Simulation summary

Task: estimate the rMS-RPBEl result for a (111)-oriented RhIn2 surface [Fm-3m] (14.5 Å slab).
Answer: surface energy 0.82 J/m²

Q: What does DFT-r2SCAN give for a (100)-oriented Ag4Al5 surface [I4/mmm] (8.6 Å slab)?
A: The surface energy is 0.87 J/m².

Task: estimate the mBEEF result for a (010)-oriented Hf3Pd2NiGaAl2 surface [Amm2] (6.1 Å slab) (remark: doubtful: it includes the strain energy of another functional's geometry).
Answer: surface energy 2.06 J/m²

Q: What does DFT-PBEsol give for a (100)-oriented MgCd2O3 surface [Cmc2_1] (5.3 Å slab)?
A: The surface energy is 0.96 J/m².

Q: What does DFT-PBEsol give for the (11-20) surface of Cd2STe [R3m] (4.4 Å film)?
A: The surface energy is 0.24 J/m².

Task: estimate the SOGGA result for a (010)-oriented TiCo surface [Pnma] (12.2 Å slab) (remark: doubtful: it includes the strain energy of another functional's geometry).
Answer: surface energy 2.68 J/m²

Q: What does r2SCAN+D4 give for a (100)-oriented Li4CuNBr2 surface [Immm] (5.5 Å slab)?
A: The surface energy is 0.92 J/m².

Q: What does DFT-HSE06 give for a (100)-oriented ordered InAs0.5Sb0.5 surface [C2/m] (13.5 Å slab) (remark: doubtful: it includes the strain energy of another functional's geometry)?
A: The surface energy is 0.57 J/m².

Task: estimate the DFT-PBEsol result for a (100)-oriented AgCl surface [P4_2/mnm] (10.6 Å slab).
Answer: surface energy 0.01 J/m²

Q: What does r2SCAN+SOC give for a (100)-oriented Ag3Cu surface [P4/nmm] (8.5 Å slab) (remark: doubtful: it includes the strain energy of another functional's geometry)?
A: The surface energy is 1.20 J/m².

Q: What does HSE03 give for a (010)-oriented LaCo2Ga5 surface [Immm] (10.2 Å slab) (remark: doubtful: it includes the strain energy of another functional's geometry)?
A: The surface energy is 1.33 J/m².

Q: What does DFT-r2SCAN give for a (001)-oriented TaSn surface [P2_13] (8.1 Å slab)?
A: The surface energy is 1.42 J/m².

Task: estimate the DFT-HSE06 result for a (100)-oriented CaZnGa3 surface [I4mm] (6.2 Å slab) (remark: doubtful: it includes the strain energy of another functional's geometry).
Answer: surface energy 0.87 J/m²

Task: estimate the DFT-r2SCAN result for a (10-10)-oriented TiMo2 surface [P-3m1] (7.6 Å slab).
Answer: surface energy 2.90 J/m²

Q: What does DFT-PBEsol give for a (101)-oriented Zr4NiBi2 surface [I4/mcm] (11.5 Å slab)?
A: The surface energy is 1.54 J/m².

Q: What does HISS give for a (10-10)-oriented PtNi3 surface [R-3m] (4.5 Å slab) (remark: doubtful: it includes the strain energy of another functional's geometry)?
A: The surface energy is 1.63 J/m².

Task: estimate the DFT-r2SCAN result for a (001)-oriented Sr5Ca2 surface [C2/c] (5.3 Å slab) (remark: doubtful: it includes the strain energy of another functional's geometry).
Answer: surface energy 0.48 J/m²

Q: What does HSE03 give for a (001)-oriented ordered PbS0.5Se0.5 surface [P4/nmm] (12.3 Å slab) (remark: doubtful: it includes the strain energy of another functional's geometry)?
A: The surface energy is 0.13 J/m².

Task: estimate the MACE-MPA-0 (machine-learned potential) result for the (010) surface of Ti7Rh [Immm] (11.2 Å film).
Answer: surface energy 1.80 J/m²

Q: What does DFT-HSE06 give for a (11-20)-oriented Sr2RhGa surface [R3m] (4.3 Å slab) (remark: doubtful: it includes the strain energy of another functional's geometry)?
A: The surface energy is 0.55 J/m².

Q: What does DFT-r2SCAN give for a (010)-oriented Ag3TeSe4 surface [Pmn2_1] (14.5 Å slab)?
A: The surface energy is 0.10 J/m².

Task: estimate the DFT (LDA) result for the (010) surface of Li5ReN4 [Pmmn] (13.4 Å film) (remark: doubtful: it includes the strain energy of another functional's geometry).
Answer: surface energy 1.08 J/m²

Task: estimate the BEEF-vdW result for a (001)-oriented AlVO4 surface [C2/m] (6.0 Å slab) (remark: doubtful: it includes the strain energy of another functional's geometry).
Answer: surface energy 0.34 J/m²

Task: estimate the PET-OMAD-S (machine-learned potential) result for a (010)-oriented Rb2HOBr surface [P2_1/m] (4.4 Å slab).
Answer: surface energy 0.20 J/m²

Q: What does AM05 give for a (110)-oriented Al surface [I4/mmm] (16.0 Å slab) (remark: doubtful: it includes the strain energy of another functional's geometry)?
A: The surface energy is 1.19 J/m².
Experiment gives Al (Fm-3m) a mean surface energy of 0.98 J/m².

Task: estimate the DFT-HSE06 result for a (001)-oriented VNbO4 surface [P2/c] (5.0 Å slab).
Answer: surface energy 1.18 J/m²

Q: What does DFT-r2SCAN give for a (100)-oriented CoAlGe surface [P4/nmm] (9.7 Å slab)?
A: The surface energy is 1.62 J/m².

Q: What does optB88-vdW give for a (100)-oriented ordered Hf0.5Zr0.5AsS surface [Imm2] (3.6 Å slab) (remark: doubtful: it includes the strain energy of another functional's geometry)?
A: The surface energy is 1.13 J/m².

Q: What does SOGGA give for the (10-10) surface of Ni2Sn [P63/mmc] (11.0 Å film) (remark: doubtful: it includes the strain energy of another functional's geometry)?
A: The surface energy is 1.88 J/m².

Task: estimate the vdW-DF3-opt1 result for a (10-10)-oriented Y3PtAu2In3 surface [P-62m] (13.3 Å slab) (remark: doubtful: it includes the strain energy of another functional's geometry).
Answer: surface energy 1.52 J/m²

Q: What does DFT-r2SCAN give for a (11-20)-oriented V2Mn3CoSi2 surface [R3m] (9.9 Å slab) (remark: doubtful)?
A: The surface energy is 2.43 J/m².

Task: estimate the DFT (LDA) result for the (100) surface of Mg2AgGaS4 [I-42m] (14.2 Å film) (remark: doubtful: it includes the strain energy of another functional's geometry).
Answer: surface energy 1.04 J/m²